First-principles data

## the reaction NH3* + O* → NH2* + OH* on Si-terminated hexagonal MoSi2(10-11)
harmonic transition-state theory on rev-vdW-DF2 results
remark: this method missed its lab check on barriers; a lower minimum lies just before the saddle
base-10 logarithm of the per-site forward rate constant in s⁻¹ at 200 °C and unit coverages: 13.0
base-10 logarithm of the per-site forward rate constant in s⁻¹ at 300 °C and unit coverages: 13.1
base-10 logarithm of the per-site forward rate constant in s⁻¹ at 400 °C and unit coverages: 13.1

## the reaction MoO2I2* + B* → MoO2I* + BI* on Mo(110)
harmonic transition-state theory on optB88-vdW//rev-vdW-DF2 results
remark: the same calculation in rev-vdW-DF2 missed its lab check on barriers
base-10 logarithm of the per-site forward rate constant in s⁻¹ at 200 °C and unit coverages: 1.9
base-10 logarithm of the per-site forward rate constant in s⁻¹ at 300 °C and unit coverages: 3.8
base-10 logarithm of the per-site forward rate constant in s⁻¹ at 400 °C and unit coverages: 5.2

## the reaction HCO* → CO* + H* on Rh(111) precovered with 6.0 CO per nm², 1.01 nm² cell
harmonic transition-state theory on optB88-vdW//rev-vdW-DF2 results
remark: the same calculation in rev-vdW-DF2 missed its lab check on clean surfaces' barriers
base-10 logarithm of the forward reaction rate constant in s⁻¹ at 200 °C: 8.5
base-10 logarithm of the forward reaction rate constant in s⁻¹ at 300 °C: 9.4
base-10 logarithm of the forward reaction rate constant in s⁻¹ at 400 °C: 10.0
lg(k_rev/s⁻¹) at 300 °C, site-normalised, unit coverages: 0.3

## the reaction CCHCCHC* → CCHC* + CHC* on Ru(0001) precovered with 9.8 O per nm², 1.02 nm² cell
harmonic transition-state theory on rev-vdW-DF2 results
remark: this method missed its lab check on clean surfaces' barriers; the layer rearranges into a higher form than its reference, and a lower one may exist; no saddle was found on the path
base-10 logarithm of the forward reaction rate constant in s⁻¹ at 200 °C: -4.8
base-10 logarithm of the forward reaction rate constant in s⁻¹ at 300 °C: -1.5
base-10 logarithm of the forward reaction rate constant in s⁻¹ at 400 °C: 0.8
lg(k_rev/s⁻¹) at 300 °C, site-normalised, unit coverages: 2.9

## dissociation of adsorbed CH3C(CH)NH2 into adsorbed CH3C(C)NH2 and H on Co(0001)
harmonic transition-state theory on r2SCAN+rVV10//rev-vdW-DF2 results
remark: the same calculation in rev-vdW-DF2 missed its lab check on barriers
base-10 logarithm of the forward reaction rate constant in s⁻¹ at 200 °C: 7.1
base-10 logarithm of the forward reaction rate constant in s⁻¹ at 300 °C: 8.2
base-10 logarithm of the forward reaction rate constant in s⁻¹ at 400 °C: 9.0
lg(k_rev/s⁻¹) at 300 °C, site-normalised, unit coverages: 8.1

## reaction Ti(NH3)CpCl2* → Ti(HCl)(NH2)CpCl* on N/Ti-terminated TiN(100)
harmonic transition-state theory on r2SCAN+rVV10//rev-vdW-DF2 results
remark: the same calculation in rev-vdW-DF2 missed its lab check on barriers; only an estimate, as no saddle converged
base-10 logarithm of the forward reaction rate constant in s⁻¹ at 200 °C: -14.3
base-10 logarithm of the forward reaction rate constant in s⁻¹ at 300 °C: -9.3
base-10 logarithm of the forward reaction rate constant in s⁻¹ at 400 °C: -5.8

## the reaction Ir(MeCp)(chd)* + O* → Ir(cyclo[CH2CHCHCHCHCH])(MeCp)* + OH* on Ir(211), chd: 1,3-cyclohexadiene
harmonic transition-state theory on rev-vdW-DF2 results
remark: this method missed its lab check on barriers; a much lower path may exist
base-10 logarithm of the per-site forward rate constant in s⁻¹ at 200 °C and unit coverages: -5.7
base-10 logarithm of the per-site forward rate constant in s⁻¹ at 300 °C and unit coverages: -2.6
base-10 logarithm of the per-site forward rate constant in s⁻¹ at 400 °C and unit coverages: -0.4

## dissociation of adsorbed SiF4 into SiF3* and F* on Si-terminated C54 TiSi2(111)
harmonic transition-state theory on optB88-vdW//rev-vdW-DF2 results
remark: the same calculation in rev-vdW-DF2 missed its lab check on barriers; DFT didn't follow the whole path
base-10 logarithm of the forward reaction rate constant in s⁻¹ at 200 °C: 3.4
base-10 logarithm of the forward reaction rate constant in s⁻¹ at 300 °C: 4.8
base-10 logarithm of the forward reaction rate constant in s⁻¹ at 400 °C: 5.8
lg(k_rev/s⁻¹) at 300 °C, site-normalised, unit coverages: 3.8
log10 of the reactive uptake coefficient per gas-surface collision at T = 300 °C: -7.9

## conversion of adsorbed WO(OH) and adsorbed hydrogen into adsorbed WO and adsorbed H2O on W(110)
harmonic transition-state theory on RPBE//rev-vdW-DF2 results
remark: the saddle is only one stage's, and another may be higher; DFT didn't follow the whole path
base-10 logarithm of the per-site forward rate constant in s⁻¹ at 200 °C and unit coverages: -12.2
base-10 logarithm of the per-site forward rate constant in s⁻¹ at 300 °C and unit coverages: -7.6
base-10 logarithm of the per-site forward rate constant in s⁻¹ at 400 °C and unit coverages: -4.3
lg(k_rev/s⁻¹) at 300 °C, site-normalised, unit coverages: 9.3

## NH3* + I* → NH2* + HI* on Al-terminated Al3Ta(110)
harmonic transition-state theory on RPBE//rev-vdW-DF2 results
remark: a lower minimum lies just before the saddle
base-10 logarithm of the per-site forward rate constant in s⁻¹ at 200 °C and unit coverages: -2.5
base-10 logarithm of the per-site forward rate constant in s⁻¹ at 300 °C and unit coverages: 0.0
base-10 logarithm of the per-site forward rate constant in s⁻¹ at 400 °C and unit coverages: 1.7

## formation of surface-bound Al(CH3CH(CH2)CH3)Cl and CH3CH(CH2)CH3 species from adsorbed Al(CH3CH(CH2)CH3)2Cl on the (110) face of RhAl terminated by aluminum and rhodium
harmonic transition-state theory on rev-vdW-DF2 results
remark: this method missed its lab check on barriers; an adsorbate has partly split
base-10 logarithm of the forward reaction rate constant in s⁻¹ at 200 °C: 7.1
base-10 logarithm of the forward reaction rate constant in s⁻¹ at 300 °C: 8.1
base-10 logarithm of the forward reaction rate constant in s⁻¹ at 400 °C: 8.8

## reaction Ru(CH3C(O)CC(CH3)O)(acac)2* → Ru(acac)2* + CH3C(O)CC(CH3)O* on Al-terminated RuAl(100), acac: acetylacetonate
harmonic transition-state theory on RPBE//rev-vdW-DF2 results
remark: close to its periodic image, so may depend on the cell's size
base-10 logarithm of the forward reaction rate constant in s⁻¹ at 200 °C: 11.2
base-10 logarithm of the forward reaction rate constant in s⁻¹ at 300 °C: 11.9
base-10 logarithm of the forward reaction rate constant in s⁻¹ at 400 °C: 12.3

## CH2CNCH2* dissociation to CH2CN* + CH2* on NiSi2(111)-Si
harmonic transition-state theory on rev-vdW-DF2 results
remark: this method missed its lab check on barriers
base-10 logarithm of the forward reaction rate constant in s⁻¹ at 200 °C: 4.1
base-10 logarithm of the forward reaction rate constant in s⁻¹ at 300 °C: 5.9
base-10 logarithm of the forward reaction rate constant in s⁻¹ at 400 °C: 7.2
lg(k_rev/s⁻¹) at 300 °C, site-normalised, unit coverages: 5.0

## formation of CH* and OH* from CHOH* on the Mo/N-terminated (001) facet of β-phase Mo2N
harmonic transition-state theory on r2SCAN+rVV10//rev-vdW-DF2 results
remark: the same calculation in rev-vdW-DF2 missed its lab check on barriers; the program warned about an electronic state; the saddle has no imaginary mode on a rigid slab
base-10 logarithm of the forward reaction rate constant in s⁻¹ at 200 °C: 10.8
base-10 logarithm of the forward reaction rate constant in s⁻¹ at 300 °C: 11.2
base-10 logarithm of the forward reaction rate constant in s⁻¹ at 400 °C: 11.4

## reaction Al(CH3CH(CH2)CH3)3F* → Al(CH3CH(CH2)CH3)2F* + CH3CH(CH2)CH3* on Al-terminated γ-TiAl(110)
harmonic transition-state theory on RPBE//rev-vdW-DF2 results
base-10 logarithm of the forward reaction rate constant in s⁻¹ at 200 °C: 6.7
base-10 logarithm of the forward reaction rate constant in s⁻¹ at 300 °C: 7.9
base-10 logarithm of the forward reaction rate constant in s⁻¹ at 400 °C: 8.7
lg(k_rev/s⁻¹) at 300 °C, site-normalised, unit coverages: 6.1

## HN(CH3)2* → N(CH3)2* + H* on the Al-terminated Al3Ti(110) surface
harmonic transition-state theory on r2SCAN+rVV10//rev-vdW-DF2 results
remark: the same calculation in rev-vdW-DF2 missed its lab check on barriers
base-10 logarithm of the forward reaction rate constant in s⁻¹ at 200 °C: 2.0
base-10 logarithm of the forward reaction rate constant in s⁻¹ at 300 °C: 4.0
base-10 logarithm of the forward reaction rate constant in s⁻¹ at 400 °C: 5.4
lg(k_rev/s⁻¹) at 300 °C, site-normalised, unit coverages: 2.3
log10 of the reactive uptake coefficient per gas-surface collision at T = 300 °C: -2.7

## the reaction CH2NCH2CH2N* → CHNCH2CH2N* + H* on Al/Ni-terminated NiAl(110)
harmonic transition-state theory on RPBE//rev-vdW-DF2 results
base-10 logarithm of the forward reaction rate constant in s⁻¹ at 200 °C: 6.0
base-10 logarithm of the forward reaction rate constant in s⁻¹ at 300 °C: 7.3
base-10 logarithm of the forward reaction rate constant in s⁻¹ at 400 °C: 8.2
lg(k_rev/s⁻¹) at 300 °C, site-normalised, unit coverages: 6.4

## SiHI3(a) → SiI3(a) + H(a) on NiSi(111)-Ni/Si
harmonic transition-state theory on RPBE//rev-vdW-DF2 results
remark: further bonds break past the saddle; the reactant is unbound in this method, so this means little
base-10 logarithm of the forward reaction rate constant in s⁻¹ at 200 °C: 10.7
base-10 logarithm of the forward reaction rate constant in s⁻¹ at 300 °C: 11.0
base-10 logarithm of the forward reaction rate constant in s⁻¹ at 400 °C: 11.2

## CH2CCH(ads) → CH2CC(ads) + H(ads) on ε-TaN(10-11) (N termination)
harmonic transition-state theory on r2SCAN+rVV10//rev-vdW-DF2 results
remark: the same calculation in rev-vdW-DF2 missed its lab check on barriers
base-10 logarithm of the forward reaction rate constant in s⁻¹ at 200 °C: 1.9
base-10 logarithm of the forward reaction rate constant in s⁻¹ at 300 °C: 3.9
base-10 logarithm of the forward reaction rate constant in s⁻¹ at 400 °C: 5.3
lg(k_rev/s⁻¹) at 300 °C, site-normalised, unit coverages: 3.9

## the reaction SiH2F* → SiH2* + F* on Si-terminated Mo5Si3(110)
harmonic transition-state theory on optB88-vdW//rev-vdW-DF2 results
remark: the same calculation in rev-vdW-DF2 missed its lab check on barriers
base-10 logarithm of the forward reaction rate constant in s⁻¹ at 200 °C: 0.3
base-10 logarithm of the forward reaction rate constant in s⁻¹ at 300 °C: 2.5
base-10 logarithm of the forward reaction rate constant in s⁻¹ at 400 °C: 4.0
lg(k_rev/s⁻¹) at 300 °C, site-normalised, unit coverages: 6.8

## Hf(NH)I4(a) → Hf(NH)I3(a) + I(a) on HfN(100)-Hf/N
harmonic transition-state theory on optB88-vdW//rev-vdW-DF2 results
remark: the same calculation in rev-vdW-DF2 missed its lab check on barriers; the program warned about an electronic state
base-10 logarithm of the forward reaction rate constant in s⁻¹ at 200 °C: 9.4
base-10 logarithm of the forward reaction rate constant in s⁻¹ at 300 °C: 9.9
base-10 logarithm of the forward reaction rate constant in s⁻¹ at 400 °C: 10.3
lg(k_rev/s⁻¹) at 300 °C, site-normalised, unit coverages: 1.6

## the reaction Ir(CH3CH(CH2)CH3)F5* → Ir(CH3C(CH2)CH3)F5* + H* on Al/Ir-terminated IrAl(110)
harmonic transition-state theory on optB88-vdW//rev-vdW-DF2 results
remark: the same calculation in rev-vdW-DF2 missed its lab check on barriers; a bond is so stretched that an adsorbate may be little more than its pieces
base-10 logarithm of the forward reaction rate constant in s⁻¹ at 200 °C: 6.3
base-10 logarithm of the forward reaction rate constant in s⁻¹ at 300 °C: 7.5
base-10 logarithm of the forward reaction rate constant in s⁻¹ at 400 °C: 8.4

## reaction Cu(hfac)(vtms)* → Cu(CF3C(O)CC(CF3)O)(vtms)* + H* on Al-terminated θ-CuAl2(001) precovered with 15.9 Al per nm², 1.83 nm² cell, hfac: hexafluoroacetylacetonate, vtms: vinyltrimethylsilane, SiC5H12
harmonic transition-state theory on r2SCAN+rVV10//rev-vdW-DF2 results
remark: the same calculation in rev-vdW-DF2 missed its lab check on clean surfaces' barriers; the surface itself rearranges; a bond is so stretched that an adsorbate may be little more than its pieces; an adsorbed state may be short-lived; it may split as it lands; the barrier may be far too high, as the path may not begin at the reactant's lowest pose; may be too fast, as any rise to the separated fragments isn't counted
base-10 logarithm of the forward reaction rate constant in s⁻¹ at 200 °C: -13.4
base-10 logarithm of the forward reaction rate constant in s⁻¹ at 300 °C: -8.6
base-10 logarithm of the forward reaction rate constant in s⁻¹ at 400 °C: -5.2

## the reaction AlH3(N(CH3)3)* → AlH3* + N(CH3)3* on Al/Sc-terminated Al3Sc(111) precovered with 10.3 Sc per nm², 1.16 nm² cell
harmonic transition-state theory on rev-vdW-DF2 results
remark: this method missed its lab check on clean surfaces' barriers; it may split as it lands; may be too fast, as any rise to the separated fragments isn't counted; further bonds break past the saddle
base-10 logarithm of the forward reaction rate constant in s⁻¹ at 200 °C: 8.7
base-10 logarithm of the forward reaction rate constant in s⁻¹ at 300 °C: 9.6
base-10 logarithm of the forward reaction rate constant in s⁻¹ at 400 °C: 10.3